Q: What does HSE06 on r2SCAN geometries give for an O atom (bonded to 1 In, 1 Ga and 2 Zn; 2.87 Å from the defect) at an O vacancy (charge +2; the missing O was bonded to 2 In and 2 Zn; nearest metals In at 2.4 Å, Zn at 2.4 Å, Zn at 2.5 Å, In at 2.7 Å and Ga at 3.4 Å) in a-InGaZnO4 at a low density of 5.24 g/cm³ (remark: such values missed their lab check; a learned potential made the glass)?
A: The oxygen-17 quadrupolar coupling C_Q is 3.10 MHz.